Simulation summary

When an isolated pair of neutral Fe and In atoms (lowest electronic state found, positive if the In end is positive) is calculated with scalar-relativistic r2SCAN, the electric dipole moment at an internuclear distance of 2.2 Å is -0.56 D and the electric dipole moment at an internuclear distance of 2.4 Å is -0.48 D.
We ran PBE0-D3(BJ) on gaseous WO2Cl2 and found that its molecular dipole moment is 1.99 D, its HOMO energy is -9.70 eV, its calculated E_LUMO − E_HOMO is 6.40 eV, its zero-point vibrational energy (ZPVE) is 24.3 kJ/mol and its standard molar entropy at 298 K is 344 J/(mol K).
We ran ωB97M-V without VV10//ωB97X-D3(BJ) on gaseous FeF(CO)2 (name: dicarbonylfluoroiron) (remark: a ground state's spin is unsure) and found that its dipole moment μ is 3.67 D.
We ran scalar-relativistic r2SCAN on a neutral Ge atom interacting with a neutral Sn atom in vacuum (lowest electronic state located, positive if the negative end points away from Sn) and found that its electric dipole moment at an internuclear distance of 1.3 Å is 0.36 D, its electric dipole moment at an internuclear distance of 1.4 Å is 0.44 D, its electric dipole moment at an internuclear distance of 1.5 Å is 0.52 D, its electric dipole moment at an internuclear distance of 1.6 Å is 0.59 D, its electric dipole moment at an internuclear distance of 1.8 Å is 0.72 D and its electric dipole moment at an internuclear distance of 2 Å is 0.58 D.
We ran PBE0-D3(BJ) on gaseous VCl3(OSiMe3) and found that its μ is 4.11 D, its HOMO level is -7.43 eV, its calculated ΔE_HOMO-LUMO is 3.56 eV, its zero-point vibrational energy (ZPVE) is 314.3 kJ/mol, its standard molar entropy at 298 K is 530 J/(mol K) and its harmonic wavenumber of the most intense infrared absorption is 958 cm⁻¹.
When gaseous PtH(CH3)2(OH) is calculated with ωB97X-D3(BJ), the μ is 2.40 D.
When an isolated pair of neutral Si and Pt atoms (lowest electronic state found, positive if the Pt end is positive) is calculated with scalar-relativistic r2SCAN, the electric dipole moment at an internuclear distance of 0.6 Å is 0.80 D, the electric dipole moment at an internuclear distance of 0.7 Å is 1.72 D, the electric dipole moment at an internuclear distance of 0.8 Å is 2.11 D, the electric dipole moment at an internuclear distance of 0.9 Å is 3.68 D, the electric dipole moment at an internuclear distance of 1 Å is -0.50 D and the electric dipole moment at an internuclear distance of 1.1 Å is -0.62 D.
We ran ωB97X-D3(BJ) on gaseous C6H5NHSiH2CH2SiH2CH3 and found that its μ is 0.35 D.
When gaseous Ta(vinyl)Cl4 (name: tetrachloro(vinyl)tantalum) is calculated with ωB97M-V without VV10//ωB97X-D3(BJ), the dipole moment μ is 1.67 D.
We ran ωB97X-D3(BJ) on gaseous Sc(SiHCl2)Br2 and found that its μ is 1.89 D.
When a neutral Be atom interacting with a neutral O atom in vacuum (lowest electronic state located, positive if the negative end points away from O) is calculated with scalar-relativistic r2SCAN, the electric dipole moment at an internuclear distance of 0.6 Å is 2.14 D, the electric dipole moment at an internuclear distance of 0.7 Å is -0.08 D, the electric dipole moment at an internuclear distance of 0.8 Å is -3.30 D, the electric dipole moment at an internuclear distance of 0.9 Å is -5.16 D, the electric dipole moment at an internuclear distance of 1 Å is -5.69 D and the electric dipole moment at an internuclear distance of 1.1 Å is -5.96 D.
We ran PBE0-D3(BJ) on gaseous SnH3(NEtMe) and found that its μ is 0.41 D, its HOMO level is -6.05 eV, its calculated ΔE_HOMO-LUMO is 5.77 eV, its zero-point vibrational energy (ZPVE) is 341.4 kJ/mol, its standard molar entropy at 298 K is 382 J/(mol K) and its harmonic wavenumber of the most intense infrared absorption is 1949 cm⁻¹.
When gaseous SiCl2(SH) (name: dichloro(sulfanyl)silicon) is calculated with ωB97M-V without VV10//ωB97X-D3(BJ), the dipole moment μ is 1.34 D.
When a neutral Lu atom interacting with a neutral Pt atom in vacuum (lowest electronic state located, positive if the negative end points away from Pt) is calculated with scalar-relativistic r2SCAN, the electric dipole moment at an internuclear distance of 1 Å is -4.73 D, the electric dipole moment at an internuclear distance of 1.1 Å is -4.71 D, the electric dipole moment at an internuclear distance of 1.2 Å is -4.62 D, the electric dipole moment at an internuclear distance of 1.3 Å is -0.91 D, the electric dipole moment at an internuclear distance of 1.4 Å is -1.14 D and the electric dipole moment at an internuclear distance of 1.5 Å is -1.29 D.
We ran scalar-relativistic r2SCAN on an isolated pair of neutral Zn and Ba atoms (lowest electronic state found, positive if the Ba end is positive) and found that its electric dipole moment at an internuclear distance of 1.3 Å is 6.41 D, its electric dipole moment at an internuclear distance of 1.4 Å is 6.73 D, its electric dipole moment at an internuclear distance of 1.5 Å is 6.93 D, its electric dipole moment at an internuclear distance of 1.6 Å is 7.05 D, its electric dipole moment at an internuclear distance of 1.8 Å is 7.16 D and its electric dipole moment at an internuclear distance of 2 Å is 7.25 D.
When gaseous Sn(C6H6NSe)(Me)2Cl (C6H6NSe has SMILES Cc1cccnc1[Se-]) (from the crystal with space group P21/c, 4 formula units per primitive cell) is calculated with rev-vdW-DF2, the μ is 7.01 D, the average length of the Sn–Cl bonds is 2.431 Å, the average length of the Sn–Se bonds is 2.610 Å, the average length of the Sn–N bonds is 2.526 Å and the average length of the Sn–C bonds is 2.152 Å.
We ran ωB97M-V without VV10//ωB97X-D3(BJ) on gaseous NH2Br (name: bromoamine) and found that its dipole moment μ is 1.73 D and its mean electronic polarisability at zero frequency is 5.05 Å3.
When gaseous Hguan (name: N,N'-diisopropyl-N'',N''-dimethylguanidine) is calculated with ωB97M-V without VV10//ωB97X-D3(BJ), the dipole moment μ is 2.21 D and the mean electronic polarisability at zero frequency is 21.0 Å3.
When a neutral Nb atom interacting with a neutral Mo atom in vacuum (lowest electronic state located, positive if the negative end points away from Mo) is calculated with scalar-relativistic r2SCAN, the electric dipole moment at an internuclear distance of 0.7 Å is -0.99 D, the electric dipole moment at an internuclear distance of 0.8 Å is -0.47 D, the electric dipole moment at an internuclear distance of 0.9 Å is -0.45 D, the electric dipole moment at an internuclear distance of 1 Å is -0.64 D, the electric dipole moment at an internuclear distance of 1.1 Å is -0.80 D and the electric dipole moment at an internuclear distance of 1.2 Å is -0.83 D.
When gaseous TiHF (name: fluorohydridotitanium) is calculated with ωB97M-V without VV10//ωB97X-D3(BJ), the dipole moment μ is 3.01 D.
When gaseous YCp2(nPr) is calculated with PBE0-D3(BJ), the μ is 0.61 D, the HOMO level is -5.65 eV, the calculated ΔE_HOMO-LUMO is 4.60 eV, the zero-point vibrational energy (ZPVE) is 679.7 kJ/mol, the standard molar entropy at 298 K is 513 J/(mol K) and the harmonic wavenumber of the most intense infrared absorption is 791 cm⁻¹.
We ran ωB97M-V without VV10//ωB97X-D3(BJ) on gaseous Mo(CO)5 (name: pentacarbonylmolybdenum) and found that its dipole moment μ is 2.77 D.
When gaseous InH(NH2)2 (name: diamidohydridoindium) is calculated with ωB97M-V without VV10//ωB97X-D3(BJ), the dipole moment μ is 1.08 D.
We ran ωB97X-D3(BJ) on gaseous Hf(OSiH2OSiH2N(CH3)2)(N(CH3)2)2Cp and found that its μ is 2.82 D.
When gaseous Co(CO)2(NO)(thf) (thf: tetrahydrofuran) is calculated with PBE0-D3(BJ), the μ is 5.54 D, the HOMO level is -5.86 eV, the calculated ΔE_HOMO-LUMO is 4.27 eV, the zero-point vibrational energy (ZPVE) is 374.0 kJ/mol, the standard molar entropy at 298 K is 506 J/(mol K) and the harmonic wavenumber of the most intense infrared absorption is 2086 cm⁻¹.
When gaseous Ga(SiH3)3 is calculated with PBE0-D3(BJ), the μ is 0.08 D, the HOMO level is -7.26 eV, the calculated ΔE_HOMO-LUMO is 4.66 eV, the zero-point vibrational energy (ZPVE) is 190.5 kJ/mol, the standard molar entropy at 298 K is 439 J/(mol K) and the harmonic wavenumber of the most intense infrared absorption is 836 cm⁻¹.
We ran ωB97M-V without VV10//ωB97X-D3(BJ) on gaseous GeMe3(CH2Ph) (name: (benzyl)trimethylgermane) and found that its dipole moment μ is 0.65 D.
We ran PBE0-D3(BJ) on gaseous Ru(cod)(CO)3 (cod: 1,5-cyclooctadiene) and found that its molecular dipole moment is 3.56 D, its HOMO energy is -5.94 eV, its calculated E_LUMO − E_HOMO is 5.27 eV, its zero-point vibrational energy (ZPVE) is 548.2 kJ/mol and its standard molar entropy at 298 K is 506 J/(mol K).
When gaseous Mo(OH)F4I is calculated with ωB97X-D3(BJ), the μ is 3.27 D.
When a neutral B atom interacting with a neutral Sn atom in vacuum (lowest electronic state located, positive if the negative end points away from Sn) is calculated with scalar-relativistic r2SCAN, the electric dipole moment at an internuclear distance of 1.5 Å is 0.95 D, the electric dipole moment at an internuclear distance of 1.6 Å is 0.93 D, the electric dipole moment at an internuclear distance of 1.8 Å is 0.79 D and the electric dipole moment at an internuclear distance of 2 Å is 1.06 D.
When gaseous As(CF3) (name: (trifluoromethyl)arsenic) is calculated with ωB97M-V without VV10//ωB97X-D3(BJ), the dipole moment μ is 1.93 D.
When gaseous P(SiH3)2 (name: bis(silyl)phosphorus) is calculated with ωB97M-V without VV10//ωB97X-D3(BJ), the dipole moment μ is 0.40 D.